DFT results

3C-silicon carbide, interstitial Au atom, charge +1, no free-carrier scattering
functional: HSE06 (partly with r2SCAN force constants) + T-matrix and Boltzmann transport
remark: the same calculation in r2SCAN missed its lab check on dopants that give free carriers; the defect's scattering is probably a little low; from a small supercell, whose images affect the defect strongly
phonon thermal conductivity at 300 K and a defect density of 1 × 10¹⁷ cm⁻³: 536 W m-1 K-1
κ$_{ph}$ (T = 300 K, n$_{def}$ = 1 × 10¹⁸ cm⁻³): 502 W m-1 K-1
phononic thermal conductivity at 300 K with 1 × 10¹⁹ defects per cubic centimetre: 360 W m-1 K-1
k$_{ph}$ (300 K, defect conc. 1e20 cm⁻³): 132 W m-1 K-1